With r2SCAN meta-GGA, we obtain for Hf₅Zr (space group P6̄2m) an Im ε_inter at ħω = 3 eV of 18 and an Im ε_inter at ħω = 5 eV of 6.5.
Calculations on Sr₃InO (space group C2/m) with r²SCAN+rVV10 yield a volume per atom of 33.9 Å³ per atom.
Calculations on Sr₂Ni₄InAs₃ (space group P4̄m2) with r2SCAN meta-GGA yield a ratio of absorption cross-section to particle volume for a small sphere suspended in water at wavelengths of 400 to 700 nm of 27 μm²/μm³ and a ratio of absorption cross-section to particle volume for a small sphere suspended in water at wavelengths of 700 to 1350 nm of 7.8 μm²/μm³.
With r2SCAN meta-GGA, we obtain for CmTiO₃Cl (space group C2/m) an electron m* (∥ b) of 3.0 m_e and an effective mass of electrons along the crystallographic a axis of 26 m_e.